DFT results

We ran LDA on MgIn2HfO6 in R3 (-4.5% uniaxial deformation along [11-20], cell otherwise fixed) and found that its calculated band gap E_g is 2.79 eV. We ran rSCAN on tantalum monoboride in Cmcm (+0.8% (001) biaxial strain) and found that its calculated band gap E_g is 0.00 eV. Experimentally, unstrained TaB (Cmcm) has a band gap of 0 eV (a metal, no gap).